Ti₄Ni₂P₃ (Amm2, no. 38) was studied in MACE-MPA-0 (machine-learned potential), where its shear modulus (Hill average) equals 86.07 GPa, its Young's modulus (Hill average) equals 220.9 GPa, its Poisson's ratio (Hill average) equals 0.283, its longitudinal speed of sound in a polycrystal equals 7.107 km/s, its transverse speed of sound in a polycrystal equals 3.909 km/s and its elastic Debye temperature equals 549.4 K.

Ge replacing Pd (Ge_Pd) in kotulskite (palladium monotelluride) (substitution level 1/16) was studied in PBEsol, where its density of states within about 0.4 eV of the Fermi level equals 0.508 states/eV per atom.

Within HSE06, a neutral V vacancy in KAg2VO4 (I-42m) (32-atom cell) is found to have a computed widest gap near the Fermi level of 0.625 eV, a computed gap between filled and empty levels of 0.173 eV, a net spin moment of the cell of 5 μB and a largest spin moment on one atom of 0.880 μB.

Within HSE06, S replacing O (S_O) (next to 4 Lu) in Lu₆WO₁₂ (R-3, no. 148) (with 8.33% sulfur) is found to have a computed widest gap near the Fermi level of 3.757 eV and a computed gap between filled and empty levels of 3.757 eV.

Within LDA, the (101) facet of Sr₂SbBr (I4₁/amd, no. 141) (film thickness 11.6 Å) is found to have a computed smallest direct gap of 1.216 eV.

Within r2SCAN, the (11-20) facet of ordered Ba₀.₇₅Ca₀.₂₅ (P-6m2, no. 187) (film thickness 4.2 Å) (remark: doubtful: a label or description may not fit the structure that was computed) is found to have a surface energy of 0.36 J/m2.

Within HSE06, a neutral Ga vacancy in Mg5In2Ga (C2/m) (32-atom cell) is found to have a density of states within about 0.4 eV of the Fermi level of 0.347 states/eV per atom.

Within r2SCAN, the (010) facet of WCrO₄ (Cmmm, no. 65) (film thickness 10.0 Å) (remark: not the ground state) is found to have a work function of 4.63 eV.

Within PBEsol+DMFT, a neutral Cr vacancy in InCrFBr2 (P4/mmm) (30-atom cell) is found to have a largest lasting moment of a d shell in the paramagnet of 3.823 μB and a largest instantaneous moment of a d shell of 3.879 μB.

Mn replacing Ta (Mn_Ta) in TaPtZn₂ (P4mm, no. 99) (substitution level 1/8) was studied in r2SCAN, where its substitution energy equals 0.43 eV.

The (010) facet of Ba₂Au₂Sn (Immm, no. 71) (film thickness 6.4 Å) was studied in HSE06, where its electron affinity equals 2.56 eV.

BaMgAuAg (R3m, no. 160) was studied in PBEsol, where its volume equals 26.6 Å³/atom.